Q: What does r2SCAN+rVV10 give for HfCl4 adsorbed on a full inhibitor layer of butanoic acid (bound by nPrCOOH → C4H7O2* + ½ H2; 6.3 per nm²), less one molecule per cell, on bare Ru(0001) (1.57 nm² cell) (remark: not checked against measurements)?
A: The molecular adsorption energy (negative if bound) is -0.34 eV.

Q: What does r2SCAN+rVV10 give for H2O adsorbed on a full inhibitor layer of 2,2,6,6-tetramethyl-3,5-heptanedione (enol) (bound by Hthd → C11H19O2* + ½ H2; 1.3 per nm²) on bare W(110) (1.48 nm² cell) (remark: this method missed its lab check on layers' densities and losses)?
A: The molecular adsorption energy (negative if bound) is -0.67 eV.

Task: estimate the HSE06-D3(BJ)//r2SCAN+rVV10 result for MoCl5 adsorbed on a full inhibitor layer of butylphosphonic acid (bound by BuPO3H2 + OH* → PC4H10O3* + H2O; 3.4 per nm²), less one molecule per cell, on amorphous SiO₂ surface with an OH density of 4.1 nm⁻² (1.45 nm² of surface per supercell) (remark: not checked against measurements; one patch of a glass that a learned potential made; the slab has a lower form).
Answer: molecular adsorption energy (negative if bound) -1.83 eV

Task: estimate the optB88-vdW//r2SCAN+rVV10 result for Si2Cl6 adsorbed on a full inhibitor layer of butanethiol (bound by BuSH → C4H9S* + ½ H2; 6.1 per nm²), less one molecule per cell, on clean (111) surface of copper (1.48 nm² of surface per supercell) (remark: not checked against measurements).
Answer: molecular adsorption energy (negative if bound) -0.81 eV

Task: estimate the rev-vdW-DF2//r2SCAN+rVV10 result for MoO2Br2 adsorbed on a full inhibitor layer of bis(dimethylamino)dimethylsilane (bound by SiMe2(NMe2)2 + H* → SiC4H12N* + C2H7N; 1.8 per nm²), less one molecule per cell, on amorphous Al₂O₃ surface with an OH density of 7.2 nm⁻² (1.11 nm² of surface per supercell) (remark: not checked against measurements; includes a rearrangement of the surface; one patch of a glass that a learned potential made; the slab has a lower form).
Answer: molecular adsorption energy (negative if bound) -1.23 eV

Q: What does optB88-vdW//r2SCAN+rVV10 give for H2O adsorbed on a full inhibitor layer of aniline (bound by aniline → C6H6N* + ½ H2; 2.6 per nm²) on clean (110) surface of molybdenum (1.54 nm² of surface per supercell) (remark: r2SCAN+rVV10 missed its lab check on layers' densities and losses)?
A: The molecular adsorption energy (negative if bound) is -0.29 eV.

Task: estimate the r2SCAN+rVV10 result for (cyclopentadienyl)tris(dimethylamido)hafnium adsorbed on a full inhibitor layer of isopropanol (bound by iPrOH + OH* → C3H7O* + H2O; 5.0 per nm²), less one molecule per cell, on amorphous HfO₂ surface with an OH density of 6.7 nm⁻² (1.19 nm² of surface per supercell) (remark: not checked against measurements; one patch of a glass that a learned potential made).
Answer: molecular adsorption energy (negative if bound) -0.69 eV

Task: estimate the r2SCAN+rVV10 result for bis(ethylcyclopentadienyl)ruthenium adsorbed on a full inhibitor layer of trimethoxy(propyl)silane (bound by Si(nPr)(OMe)3 + H* → SiC5H13O2* + CH4O; 1.8 per nm²) on TiN(111) + 1 ML O (next-layer N sites) + 1/3 ML H (on O) (1.62 nm² of surface per supercell) (remark: not checked against measurements).
Answer: molecular adsorption energy (negative if bound) -0.84 eV